Simulation summary

| formula | case | method | remark | result |
|---|---|---|---|---|
| free-standing (110) slab of nonpolar orthorhombic (Pbcn) ZrO2 with 4 cation layers | indexed on a 5.0 × 5.6 × 5.2 Å cell, bare | r2SCAN+rVV10 | not checked against measurements; the Pbcn crystal isn't quite a minimum; it may have no barrier to the lower form; only metastable | average Bader charge per cation in cation layer 1 from each surface, both sides averaged 2.63 e; average Bader charge per cation in cation layer 2 from each surface, both sides averaged 2.68 e |
| isolated slab with 6 metal-atom layers built from bulk P21/c HfO2 in the (100) orientation | with 1 HF taken up on each face per 27 Å² cell | r2SCAN+rVV10 | not checked against measurements | average Bader charge per cation in cation layer 1 from each surface, both sides averaged 2.64 e; average Bader charge per cation in cation layer 2 from each surface, both sides averaged 2.65 e; average Bader charge per cation in cation layer 3 from each surface, both sides averaged 2.65 e |
| isolated slab with 12 metal-atom layers built from bulk P21/c Hf0.5Zr0.5O2 in the (001) orientation | Hf and Zr in alternate planes, bare | r2SCAN+rVV10 | not checked against measurements | ⟨q_Bader⟩ of cations in cation layer 1 (numbered from the higher-E_vac side) 2.60 e; ⟨q_Bader⟩ of cations in cation layer 2 (numbered from the higher-E_vac side) 2.66 e; ⟨q_Bader⟩ of cations in cation layer 3 (numbered from the higher-E_vac side) 2.66 e; ⟨q_Bader⟩ of cations in cation layer 4 (numbered from the higher-E_vac side) 2.66 e; ⟨q_Bader⟩ of cations in cation layer 5 (numbered from the higher-E_vac side) 2.66 e; ⟨q_Bader⟩ of cations in cation layer 6 (numbered from the higher-E_vac side) 2.66 e |
| freestanding AlN thin film with (0001) orientation and 3 cation layers derived from the wurtzite structure (P63mc) | 2×2 cell, with 3 × (F⁻ added on the positive face and H⁺ added on the negative face) per 33 Å² cell | r2SCAN+rVV10 | not checked against measurements | average net cation charge from Bader analysis in cation layer 1, counted from the face with positive bound charge 2.44 e; average net cation charge from Bader analysis in cation layer 2, counted from the face with positive bound charge 2.41 e; average net cation charge from Bader analysis in cation layer 3, counted from the face with positive bound charge 2.41 e |